Within r²SCAN, tetragonal Be3 Pd1 S4 (P4$_{2}$/mmc, No. 131) is found to have a density of 3.51 g/cm³, an energy above competing phases of 17 meV/atom and a cohesive energy of 4.43 eV/atom.
CaPaPt4 (I4mm) was studied in r²SCAN, where its density equals 15.01 g/cm³, its energy above competing phases equals 116 meV/atom, its cohesive energy equals 6.17 eV/atom and its states at Fermi level equals 0.36 per eV per atom.
Within PBE, SrAu3Ge (P4mm) is found to have a density of 10.91 g/cm³, an energy above competing phases of 19 meV/atom, a cohesive energy of 3.40 eV/atom and a states at Fermi level of 0.44 per eV per atom.
Within r²SCAN, trigonal F6 Na2 Pd1 (P321, No. 150) is found to have a density of 3.52 g/cm³, an energy above competing phases of -152 meV/atom and a cohesive energy of 3.54 eV/atom.
Within r²SCAN, orthorhombic Pd3 Rb2 Te4 (Fddd, No. 70) is found to have a density of 5.75 g/cm³, an energy above competing phases of -26 meV/atom and a cohesive energy of 3.28 eV/atom.
Within r²SCAN, orthorhombic Li1 N3 Ti2 (Cmcm, No. 63) is found to have a density of 3.60 g/cm³ and a cohesive energy of 5.79 eV/atom.
rhombohedral H1 In1 Nb2 Te4 (R3m, No. 160) was studied in PBE, where its density equals 6.60 g/cm³, its energy above competing phases equals 6 meV/atom, its cohesive energy equals 3.91 eV/atom and its states at Fermi level equals 0.38 per eV per atom.
In the lab, Al1 K1 O4 Si1 (kalsilite, P63) shows a density of 2.61 g/cm³. tetragonal Al1 K1 O4 Si1 (I$\bar{4}$, No. 82) was studied in r²SCAN, where its density equals 2.47 g/cm³, its energy above competing phases equals 29 meV/atom and its cohesive energy equals 5.92 eV/atom.
trigonal Cu3 Li1 P4 Sc2 (P3m1, No. 156) was studied in r2SCAN+rVV10, where its density equals 4.41 g/cm³, its energy above competing phases equals 47 meV/atom, its cohesive energy equals 4.49 eV/atom and its states at Fermi level equals 0.39 per eV per atom.
rhombohedral Br1 In1 Sb2 Se4 (R3m, No. 160) was studied in r2SCAN+rVV10, where its density equals 5.67 g/cm³ and its cohesive energy equals 3.03 eV/atom.
In experiments on Cl2 Nb1 S2 (C2/m), the density is 3.45 g/cm³ (monoclinic, X-ray density). Within vdW-DF3-opt2, monoclinic Cl2 Nb1 S2 (C2/m, No. 12) is found to have a density of 3.55 g/cm³ and an energy above competing phases of -39 meV/atom.
rhombohedral K5 Nb3 O10 (R3m, No. 160) was studied in r²SCAN, where its density equals 3.55 g/cm³ and its cohesive energy equals 5.42 eV/atom.